Simulation summary

compound, symmetry, case, theory, remark, "dislocation binding energy of the defect with charge 0, positive if attractive [eV]"
Si, Fd-3m, "90° Shockley partial dislocation with an Pd interstitial, Burgers vector 1/6⟨112⟩, line along ⟨110⟩, glide plane (111), core structure: glide set, with the double-period reconstruction, one defect per 15.4 Å of line", HSE06 on r2SCAN geometries, the same calculation in r2SCAN missed its lab check, 0.82